Ag2ZnSiS4 in Pc by DFT-PBE -> cell volume per atom 21.4 Å^3/atom